Calculated properties

| formula | space group | method | result |
|---|---|---|---|
| AlRuSc | Pnma | DFT-r2SCAN | worst-axis resistivity scaling figure of merit ρ0 × λ 22.4 ×10⁻¹⁶ Ω m² |
| ZnAs | P1̄ | DFT-r2SCAN | average volume of zinc atoms by Bader partitioning 15.8 Å^3; average volume of arsenic atoms by Bader partitioning 25.8 Å^3 |